- HgTe (mercury(II) telluride) in P6₃/mmc: DFT-r2SCAN ⟨vF⟩ 3.510 10⁵ m/s
- InGaNSb in P3m1: DFT-PBEsol (remark: doubtful) ⟨vF⟩ 4.413 10⁵ m/s
- B2 TaMo: AM05 (remark: doubtful) ⟨vF⟩ 7.938 10⁵ m/s
- Mn2PBr in P3m1: DFT (LDA) ⟨vF⟩ 1.760 10⁵ m/s, maximum site-projected spin moment 3.293 Bohr magnetons
- In₂NAs in R3m: PW91 (remark: doubtful) ⟨vF⟩ 3.608 10⁵ m/s
- MnFeNi in I4mm, +0.75% biaxial strain parallel to (001): DFT-PBEsol ⟨vF⟩ 2.528 10⁵ m/s, average in-plane stress (σxx + σyy)/2 (tensile > 0) 2.811 GPa
- TaZrSi₂ in R3̄m, +2% biaxial strain parallel to (0001): DFT-r2SCAN (remark: doubtful) ⟨vF⟩ 5.381 10⁵ m/s
- CoAgCu in Imm2, P = 1.5 GPa: DFT (LDA) ⟨vF⟩ 2.234 10⁵ m/s, spin polarisation near the Fermi level -77.51 %, maximum site-projected spin moment 1.632 Bohr magnetons